Computed values

Task: estimate the DFT-PBEsol result for cubic Be4TiV (F-43m).
Answer: magnetization M 0.37 μB per atom

Q: What does rev-vdW-DF2 give for C (Ia-3)?
A: The bulk modulus K is 383 GPa.
Measurements on C (diamond, Fd-3m) find a bulk modulus of 446 GPa.

Task: estimate the DFT-PBEsol result for orthorhombic W2MoS9 (Cmmm).
Answer: mass density 3.817 g/cm³, mean nearest-neighbour (NN) spacing 2.320 Å, a 9.032 Å, lattice constant b 15.63 Å, c 4.635 Å and mean bond length between the S site and its 2 nearest neighbours 2.324 Å

Task: estimate the DFT-PBEsol result for rhombohedral tristrontium tungstate (Sr3WO6) (R-3).
Answer: enthalpy of formation -2.80 eV/atom